DFT results

* rhodium thermal ALD on Rh(211), metal precursor [RhCl(CO)2]2, co-reactant H2O, doses: 10 Pa for 2 s then 100 Pa for 10 s, with 5 s purges: a mean-field microkinetic model on rev-vdW-DF2 (worse than guessing on published processes) (remark: this model missed its lab check; every site acts as a step edge in the model; the model has no sink for the precursor's carbon, so any that stays limits growth; no sign that the precursor is stable; rests on which adsorbates are assumed to crowd each other; near this end, growth may be false, as it's under a layer whose volatility is assumed) highest temperature of the ALD window (scanned from 50 to 400 °C) 175 °C
* thermal ALD of iridium on the Ir(111) surface from sequential doses of (methylcyclopentadienyl)(1,3-cyclohexadiene)iridium(I) and N2H4, doses: 10 Pa for 2 s then 100 Pa for 10 s, with 5 s purges, chd: 1,3-cyclohexadiene: a mean-field microkinetic model on r²SCAN+rVV10//rev-vdW-DF2 (worse than guessing on published processes) (remark: this model missed its lab check; the model has no sink for the precursor's carbon, so any that stays limits growth; no sign that the precursor is stable) highest temperature of the ALD window (scanned from 50 to 400 °C) 350 °C
* thermal ALD of Mo on Mo(321) from Mo((CH3)3CN)2(N(CH3)2)2, then O2, then H2, doses: 10 Pa for 2 s then 100 Pa for 10 s then 100 Pa for 10 s, with 5 s purges: a mean-field microkinetic model on rev-vdW-DF2 (worse than guessing on published processes) (remark: this model missed its lab check; every site acts as a step edge in the model; the model has no sink for the precursor's carbon, so any that stays limits growth; no sign that the precursor is stable; saturation is unsure, as dense layers rebuild the surface; rests on which adsorbates are assumed to crowd each other; the precursor may go on decomposing, so the real window may end far lower; the film may be impure) highest temperature of the ALD window (scanned from 50 to 400 °C) 400 °C
* thermal ALD recipe for Ru on Ru(10-15) (Ru(acac)3 dose, purge, O2 dose, purge), doses: 10 Pa for 2 s then 100 Pa for 10 s, with 5 s purges, acac: acetylacetonate: a mean-field microkinetic model on RPBE//rev-vdW-DF2 (worse than guessing on published processes) (remark: this model missed its lab check; every site acts as a step edge in the model; the precursor already loosens a ligand as it lands; the model has no sink for the precursor's carbon, so any that stays limits growth; no sign that the precursor is stable; saturation is unsure, as dense layers rebuild the surface; near this end, etching may be this functional's error) highest temperature of the ALD window (scanned from 50 to 400 °C) 225 °C